At the r2SCAN+rVV10 level, a single Ru adatom on Ta(110) with Ga in a quarter of its top layer (remark: the added element's arrangement is assumed) shows a nearest-neighbour distance to Ta at the saddle point for the most facile hop of 2.35 Å, an adatom height at the transition state of the easiest hop, relative to the clean surface's outermost atom of 1.73 Å, a q_Bader at the saddle point of the easiest hop of -0.79 e and an abs(ms) of the adatom from Hirshfeld partitioning, saddle point of the lowest-barrier hop of 0.00 Bohr magnetons.